Formula & Symmetry & Method & Result \\
\hline
K$_2$CdSiS$_3$Te & Cm & r2SCAN & m$_e$* 0.27 m₀ \\
CaIrRuGe$_2$ & I$\bar{4}$m2 & PBEsol+DMFT & maximum PM-phase persistent d-shell moment 0.064 Bohr magnetons; largest instantaneous d-shell magnetic moment 1.424 Bohr magnetons; ratio of the quasiparticle effective mass to the band mass 1.071 \\